First-principles data

Task: estimate the PBE+D3(BJ) result for P_S (3-fold site) in a sheet of bismuth sulfide (P doping level: 8.33%).
Answer: net μ_spin per cell 1 μB and largest atomic spin magnetic moment 0.163 μB

Q: What does PBE give for neutral N_i in GaAlIn2N4 (Pm) (32-atom simulation cell)?
A: The net μ_spin per cell is 1.074 μB and the largest atomic spin magnetic moment is 0.307 μB.

Task: estimate the r²SCAN result for Ta_Ti (site 1 of 2) in TiSiC2 (P3m1) (1-in-8 replacement).
Answer: net μ_spin per cell 1 μB and largest atomic spin magnetic moment 0.102 μB

Q: What does PBEsol give for neutral v_P in chalcopyrite-type zinc germanium phosphide (32-atom simulation cell) (remark: doubtful: the moment doesn't fit the electron count, so bands are partly filled on this k-mesh)?
A: The net μ_spin per cell is 0.566 μB and the largest atomic spin magnetic moment is 0.061 μB.

Q: What does PBEsol give for a neutral Al vacancy in ScAlN2 (Pna21) (32-atom cell)?
A: The net μ_spin per cell is 0.998 μB and the largest atomic spin magnetic moment is 0.226 μB.

Q: What does PBE give for neutral v_Ba in MoCaBa2O6 (I4/m) (40-atom simulation cell)?
A: The net μ_spin per cell is 2 μB and the largest atomic spin magnetic moment is 0.141 μB.

Task: estimate the PBE+D3 result for Sb_Si in alpha-quartz silica (P3121) (Sb doping level: 16.7%).
Answer: net μ_spin per cell 1 μB and largest atomic spin magnetic moment 0.191 μB

Task: estimate the B3LYP result for neutral v_Mg in wurtzite magnesium telluride (36-atom supercell at -0.75% (0001) epitaxial strain) (remark: doubtful).
Answer: net μ_spin per cell 2 μB

Q: What does revPBE+D3(BJ) give for C_N (site 2 of 4) in GaIn3N4 (P3m1) (C doping level: 25%) (remark: doubtful)?
A: The net μ_spin per cell is 0.271 μB and the largest atomic spin magnetic moment is 0.220 μB.

Task: estimate the PBEsol result for C_N in Hf3N2O3 (Cmcm) (C doping level: 25%) (remark: doubtful).
Answer: net μ_spin per cell 0.187 μB and largest atomic spin magnetic moment 0.081 μB

Task: estimate the LDA result for Si_As (next to 4 Al) in Al2GaPAs2 (P3m1) (1-in-8 replacement) (remark: doubtful).
Answer: net μ_spin per cell 0.012 μB and largest atomic spin magnetic moment 0.004 μB

Q: What does PBEsol give for neutral v_Si in willemite-II silicon nitride (I-43d) (28-atom simulation cell)?
A: The net μ_spin per cell is 4 μB and the largest atomic spin magnetic moment is 0.413 μB.

Q: What does HSE06 give for In_Zn in zinc aluminate (I41/amd) (1-in-4 replacement) (remark: doubtful)?
A: The net μ_spin per cell is 0.500 μB and the largest atomic spin magnetic moment is 0.168 μB.

Q: What does PBE give for neutral v_Mg in MgKAs (Pmmn) (-3% biaxial strain in the (100) plane of the ordered structure, 24-atom supercell) (remark: doubtful: the moment doesn't fit the electron count, so bands are partly filled on this k-mesh)?
A: The net μ_spin per cell is 1.767 μB and the largest atomic spin magnetic moment is 0.173 μB.

Q: What does optB86b-vdW give for neutral v_B in w-boron nitride (P63mc) (48-atom simulation cell)?
A: The net μ_spin per cell is 3 μB and the largest atomic spin magnetic moment is 0.430 μB.

Task: estimate the PBE result for Mg substituting for Ga in beta-GaAlO3 (C2/m) (16.7% Mg) (remark: doubtful).
Answer: net μ_spin per cell 0.999 μB